DFT results

1. glassy 72.4SiO$_2$–19.5MgO–4.3B$_2$O$_3$–3.8Al$_2$O$_3$ (mol%): r2SCAN+rVV10 (remark: a learned potential made the glass) average distance between bonded atoms 1.706 Å, formation energy relative to the pure elements -2.934 eV per atom
2. glassy 71.8SiO$_2$–17.9Na$_2$O–10.3B$_2$O$_3$ (mol%): r2SCAN+rVV10 (remark: a learned potential made the glass) average distance between bonded atoms 1.857 Å, formation energy relative to the pure elements -2.765 eV per atom